First-principles data

Q: What does HISS give for intermetallic ZrAuGa₂ (P4/mmm, No. 123) (at 1.5 GPa)?
A: The computed band gap is 0.00 eV.

Task: estimate the DFT (r2SCAN) result for the rubidium barium tin telluride Rb₂BaSn₂Te₄ (C2/m, No. 12) (on the lattice of Cs2BaSn2Te4).
Answer: computed band gap 0.89 eV